First-principles data

- LiMgAlH6 in P6_3: HSE06 calculated Eg^dir 4.33 eV
- LuRhGe in Pnma: r²SCAN+rVV10 net magnetic moment μ 0.00 μB/atom
- (211) TiGe surface in Pnma: r2SCAN surface energy σ 1.39 J/m^2
- inverse trirutile V2WO6, u: 8.0, double counting: following, bands: pbesol, kelvin: 600: PBEsol+DMFT at 600 K with U = 8 eV proportion of states on the magnetic ions at the poorer edge of the DMFT band gap, defined as 0 if the gap is absent or set by a broad band 55 %
- V2SiC in P63/mmc: r2SCAN calculated density 5.27 g/cm^3, decomposition energy ΔEd (compound minus competing phases) 41 meV per atom, cohesive energy of the solid 5.99 eV/atom, total density of states (TDOS) at EF 0.48 per eV per atom
- SrZn2P2 in P-3m1: LAK formation energy per atom -0.85 eV/atom
- Bi2FeGaO6 in P1: the RPA on the spins' coupling (on r²SCAN+U's orbitals) RPA ferromagnetic stabilization energy -70 meV per magnetic atom, RPA superexchange coupling across one anion -34.9 meV
- Ca2Fe7O11 in C2/m: r²SCANh net magnetic moment μ 0.00 μB/atom
- Fe3NiP2 in Pmc2_1: r2SCAN formation energy per atom -0.32 eV/atom
- KV5Te8 in C2/m: r²SCAN+DMFT at 600 K with a fixed double counting, paramagnetic Eg (DMFT, paramagnetic) 0.0 eV, instantaneous on-site magnetic moment m_inst (DMFT) 2.648 Bohr magnetons, long-time μ_loc (DMFT) 2.24 Bohr magnetons
- Ca2H3Br in P-3m1, (0001) surface: r2SCAN (remark: may be polar) surface energy σ 1.24 J/m^2
- (100) Nb4FeP surface in P4/mcc: r2SCAN E_vac − EF 4.12 eV
- GaAsSe3 in Cmc21, (010) surface: r²SCAN+rVV10 IP 5.39 eV
- MgBeSi2As4 in I-4: r2SCAN modulus of rigidity (G) 44 GPa, E-modulus 109 GPa
- chondrodite Mg5Si2O8F2: HSE06 calculated band gap 7.02 eV
- (10-2) Li2SO4·H2O surface in P2_1: r2SCAN surface energy σ 0.36 J/m^2
- hexagonal Mn3Sn in P6_3/mmc: r2SCAN calculated band gap 0.00 eV [lab value: band gap 0 eV (a metal, no gap)]
- Al3CrO6 in R3: r2SCAN (remark: the magnetic order is undecided) net magnetic moment μ 0.30 μB/atom
- ordered Mg0.5Hg0.5Te in R3m: r2SCAN net magnetic moment μ 0.00 μB/atom
- Ni5O4(AsO4)2 in C2/m, (010) surface: r2SCAN surface energy σ 1.39 J/m^2
- Co2B in I4/mcm: PBEsol+DMFT at 600 K with a fixed double counting proportion of states on the magnetic ions at the poorer edge of the DMFT band gap, defined as 0 if the gap is absent or set by a broad band 0.00 %, site-averaged persistent magnetic moment μ_Co in DMFT 0.46 Bohr magnetons
- CdInSbTe in R3m: AFQMC on cohesion (with the RPA's size correction) E_coh (AFQMC) 2.579 eV/atom, relative correlation contribution to the cohesive energy 51 %
- WCoB in Pnma: the RPA on the bulk modulus (on r²SCAN's orbitals) random phase approximation (RPA) bulk modulus B 339 GPa
- ordered ZnSiAs0.5P1.5 in C2: derived from r²SCAN and from AFQMC on cohesion (with the RPA's size correction) cohesive energy per unit volume (AFQMC) 0.1834 eV/Å³